Simulation summary

Q: What does MACE-MPA-0 (machine-learned potential) give for an InZr2(001) slab (C2/m) (13.8 Å slab)?
A: The specific surface energy is 1.28 J/m².

Q: What does MEAM (force field) give for a Fe4Mn3(100) slab (C2/m) (8.0 Å slab)?
A: The specific surface energy is 1.84 J/m².

Task: estimate the r2SCAN+SOC result for the (110) surface of CuAu5Sn4 (I4) (5.9 Å film) (remark: doubtful: it includes the strain energy of another functional's geometry).
Answer: specific surface energy 0.51 J/m²

Task: estimate the MACE-MPA-0 (machine-learned potential) result for the (100) surface of CeAgAs2 (P4/nmm) (4.0 Å film).
Answer: specific surface energy 0.85 J/m²

Q: What does WC give for a C4MoW3(100) slab (Imm2) (4.3 Å slab) (remark: doubtful: it includes the strain energy of another functional's geometry)?
A: The specific surface energy is 4.18 J/m².

Q: What does GGA-PBEsol give for a scandium monogermanide(001) slab (Pnma) (8.1 Å slab)?
A: The specific surface energy is 1.79 J/m².

Task: estimate the HSE06 hybrid DFT result for a BiCY3(100) slab (P4/mbm) (10.3 Å slab) (remark: doubtful: it includes the strain energy of another functional's geometry).
Answer: specific surface energy 0.98 J/m²

Task: estimate the DFT-LDA result for the (111) surface of Ni6In2C (Fm-3m) (17.3 Å film) (remark: doubtful: it includes the strain energy of another functional's geometry).
Answer: specific surface energy 1.70 J/m²

Task: estimate the PET-OMat-S (machine-learned potential) result for an AsGa2In2P3(010) slab (Cm) (4.0 Å slab).
Answer: specific surface energy 0.43 J/m²

Task: estimate the PET-OMat-S (machine-learned potential) result for a CoIr2Ru(010) slab (Cm) (5.4 Å slab).
Answer: specific surface energy 2.84 J/m²

Q: What does r2SCAN+SOC give for a Co4Zn(110) slab (I4/m) (3.9 Å slab)?
A: The specific surface energy is 2.60 J/m².

Q: What does r2SCAN meta-GGA give for the (11-20) surface of Ru2CoCu (P-6m2) (6.5 Å film)?
A: The specific surface energy is 2.44 J/m².